Calculated properties

[r²SCAN+rVV10] TlHg2KAs2 (space group P21/m, monoclinic): magnetic moment = 0.00 μB per atom
[r²SCAN+rVV10] Ga2SeS (space group P63mc, hexagonal): magnetic moment = 0.00 μB per atom
[r²SCAN+U] Ni3Li2F8 (space group R-3m, rhombohedral): volume = 11.1 A^3/atom
[r²SCAN] FeBa2O4 (space group P21/c, monoclinic): magnetic moment = 0.00 μB per atom
[HSE06] ZrThCl8 (space group I-4m2, tetragonal): computed band-gap energy = 4.08 eV
[r²SCAN+rVV10] Bi2KO3I (space group R3m, rhombohedral): enthalpy of formation = -1.31 eV atom⁻¹
[r²SCAN+U] Cs3Mo2Br9 (space group R3m): maximum local magnetic moment = 2.25 μ_B, volume magnetization μ_0M = 0.00 T, min(E_non-FM) − E_FM = -25 meV per magnetic atom
[r²SCAN+U] VCa2O4 (space group Cmce, orthorhombic): volume = 12.1 A^3/atom
[r²SCAN] GaFeRh2 (space group Fm-3m, cubic): enthalpy of formation = -0.55 eV atom⁻¹
[r²SCAN+U] Sr2VTcO6 (space group I4/m): maximum local magnetic moment = 1.41 μ_B, volume magnetization μ_0M = 0.00 T, min(E_non-FM) − E_FM = -143 meV per magnetic atom
[r²SCAN+rVV10] Zn2SrAs2 (space group P-3m1, trigonal): enthalpy of formation = -0.81 eV atom⁻¹
[PBE0] HeSiO2 (space group P3121, trigonal): computed band-gap energy = 9.70 eV
[r²SCAN] EuNaS2 (space group R-3m, rhombohedral) (remark: the magnetic order is undecided): maximum local magnetic moment = 6.32 μ_B, volume magnetization μ_0M = 0.73 T, unsigned degree of spin polarisation at E_F = 100 %, min(E_non-FM) − E_FM = 3 meV per magnetic atom
[r²SCAN+U] Rb3NiCl5 (space group C2/m): enthalpy of formation = -1.79 eV atom⁻¹
[PBE] Ir2SrB2 (space group I4/mmm, tetragonal): mass density = 9.93 g/cm³, energy above the convex hull of competing phases = 87 meV atom⁻¹, atomization energy per atom = 6.29 eV atom⁻¹, density of states at the Fermi energy = 0.16 per eV per atom
[HSE06 under pressure (with r²SCAN+rVV10's cells and pressures)] AlBa3Sb3 (space group Cmce, orthorhombic): change in the lowest direct HSE06 energy gap per unit volumetric strain = 1.36 eV